First-principles data

Compound  System  Functional  N(E) within ~0.2 eV of EF [states/eV per atom]
niobium(IV) carbide  thin (0001)-oriented layer, t ≈ 9 Å, outermost Nb atoms replaced with Ta  PBEsol  0.377